Computed values

| formula | space group | functional | ΔHf [eV/atom] |
|---|---|---|---|
| Ag2Mg2CO | No. 160 | SevenNet-0 (machine-learned potential) | -0.23 |